When Li$_2$Br$_3$ (#167) (6 GPa) is calculated with PBEsol, the (V − V$_0$)/V$_0$ is -15.51 %. We ran r2SCAN on MnSnSr$_2$O$_6$ (#123) (remark: not the ground state) and found that its maximum spin magnetic moment on a single atom is 2.871 Bohr magnetons. We ran rev-vdW-DF2 on Co$_2$Sr$_3$S$_5$Cl$_2$ (#139) and found that its crystallographic density D$_x$ is 4.020 g/cc, its avg. NN distance r$_{NN}$ is 2.545 Å, its unit-cell parameter a is 4.276 Å, its c is 27.64 Å and its ⟨d$_{NN}$⟩ (S site, 2-fold coordination) is 2.221 Å. When TiIrRu2Si4 (Pm) is calculated with SevenNet-l3i5 (machine-learned potential), the incompressibility is 193 GPa.